Simulation summary

formula & space group & functional & result \\
\hline
BaWF6 & C2/m, monoclinic & r2SCAN+U & field gradient Vzz (Ba) -9.11 ×10²¹ V/m²; field gradient's asymmetry (Ba) 0.11; quadrupole coupling size (Ba) 52.0 MHz; highest NQR line (Ba) 26.0 MHz; field gradient Vzz (W) -17.2 ×10²¹ V/m²; field gradient's asymmetry (W) 0.63 \\
Y2Ni2Au & P4/mbm & r²SCAN & states at the Fermi level 0.73 per eV per atom \\